First-principles data

| crystal | system | functional | remark | Arrhenius activation energy for molecular desorption (250 °C) [eV] | log10 of the molecular desorption rate constant in s⁻¹ at 150 °C | log10 of the molecular desorption rate constant in s⁻¹ at 250 °C | log10 of the molecular desorption rate constant in s⁻¹ at 350 °C | log10 of the molecular desorption rate constant in s⁻¹ at 450 °C |
|---|---|---|---|---|---|---|---|---|
| α-cristobalite SiO2(101) surface with 4.9 NH2 groups per nm² | bis(cyclopentadienyl)ruthenium adsorbed, 1.63 nm² periodic slab model | transition-state theory on ωB97M-V//r2SCAN+rVV10 | not checked against measurements; the slab has a lower form; the surface is metastable, as it has a lower form | 0.74 | 7.5 | 9.3 | 10.4 | 11.2 |